Simulation summary

crystal & symmetry & method & result \\
\hline
SrYAlTiO$_6$ & P4$_2$/n & r²SCAN & total magnetic moment per atom 0.00 μ_B/atom \\
ZrNbS$_3$ & P1 & r2SCAN+rVV10 & cell volume per atom 19.0 Å³/atom \\
beta-divanadium nitride & - & isotropic Eliashberg theory in r2SCAN & isotropic Eliashberg T$_c$ (r2SCAN) 1.1 K \\
SrLa$_2$ZnO$_5$ & P4/mmm & r²SCAN & cell volume per atom 16.0 Å³/atom \\